Ge3Sc2Se3Te3 in R3m (+3.6% biaxial strain in the (0001) plane) was studied in DFT-r2SCAN, where its density of states within about 0.4 eV of the Fermi level equals 0.272 states/eV per atom.